{"formula": "orthorhombic C₃S₂", "sg": "Cmce", "xc": "PBEsol+D3(BJ)", "calculated Eg [eV]": 2.1}
{"formula": "cubic intermetallic TiCuPtAl", "sg": "F4̄3m", "xc": "LDA", "N(E) within ~0.2 eV of EF [states/eV per atom]": 0.423, "⟨vF⟩ [10⁵ m/s]": 2.622}